Calculated properties

Calculations on LuYO$_{3}$ in P2$_{1}$/m, monoclinic with DFT-r2SCAN yield a heat of formation of -3.66 eV atom⁻¹. With r2SCAN+rVV10, we obtain for NiAgC$_{4}$N$_{4}$ in Cmcm, orthorhombic a largest atomic spin magnetic moment of 0.563 μ_B. With DFT-PBEsol, we obtain for Al$_{2}$SiTe in I-42d, tetragonal (remark: doubtful) an average electron effective mass of 0.33 m0. Calculations on Sc$_{2}$BiAsO$_{6}$ in R3m, rhombohedral with DFT-r2SCAN yield a mean atomic volume of 14.7 Å^3/atom. Calculations on BaPt$_{2}$As in I-42d, tetragonal with BEEF-vdW (remark: doubtful) yield a near-Fermi-level density of states (DOS, window half-width ≈ 0.2 eV) of 0.315 states/eV per atom. With HSE12s, we obtain for ordered Hf$_{0.2}$Zr$_{0.8}$S$_{0.6}$Se$_{1.4}$ in P3m1, trigonal a theoretical band gap E$_{g}$ of 0.99 eV. With DFT-HSE06, we obtain for ordered BaS$_{0.25}$Se$_{0.75}$ in P4/mmm, tetragonal (on the lattice of Sr4SSe3) a theoretical band gap E$_{g}$ of 2.46 eV. With DFT-PBEsol, we obtain for MgYPdAg in F-43m, cubic a second-order elastic constant C$_{44}$ of 20.82 GPa, a ν (Hill average) of 0.389, a v$_{L}$ (polycrystal) of 4.034 km/s, a speed of sound (shear waves, polycrystal) of 1.721 km/s and a Debye temperature from elastic constants of 215.3 K.